We ran r²SCAN on Ba2AmTiO6 (space group Fm-3m) and found that its net spin moment is 0.00 μB per atom.
When ScTiFe2 (space group P4/mmm) is calculated with r²SCAN, the net spin moment is 0.61 μB per atom.
When monoclinic Sr₁₅Pd₅O₂₄ (space group C2) is calculated with r²SCAN, the net spin moment is 0.00 μB per atom.
We ran r²SCAN on orthorhombic Ag₃Cr₂O₈ (space group Cmce) and found that its net spin moment is 0.07 μB per atom.
When Rb2Pu3O8(SeO3)2 (space group P-1) is calculated with r2SCAN+U, the net spin moment is 0.29 μB per atom.
When tetragonal Ti₄VN₄ (space group I4/m) is calculated with r²SCAN, the net spin moment is 0.15 μB per atom.
When tetragonal La₈Ge₅Bi (space group I-4) is calculated with r²SCAN, the net spin moment is 0.00 μB per atom.
When orthorhombic MgZrNi₁₀ (space group Pmmm) is calculated with r²SCAN, the net spin moment is 0.34 μB per atom.
When monoclinic TlAg₃Cl₂F₆ (space group C2/m) is calculated with r²SCAN, the net spin moment is 0.00 μB per atom.
We ran r²SCAN on orthorhombic Y₂Si (space group Cmcm) and found that its net spin moment is 0.00 μB per atom.
When monoclinic FrMn₅Te₈ (space group C2/m) is calculated with r2SCAN+rVV10, the net spin moment is 1.43 μB per atom.
When tetragonal Ni₁₂CuSn₃ (space group P4/mmm) is calculated with r²SCAN, the net spin moment is 0.18 μB per atom.
We ran r²SCAN on FeRh6Al5 (space group Cmmm) and found that its net spin moment is 0.00 μB per atom.
When monoclinic Ba₂AgZnN (space group P2₁/m) is calculated with r2SCAN+rVV10, the net spin moment is 0.08 μB per atom.
When CrMnAs (space group F-43m) is calculated with r²SCAN, the net spin moment is 0.03 μB per atom.
When VCrFeGe (space group F-43m) is calculated with r²SCAN, the net spin moment is 0.25 μB per atom.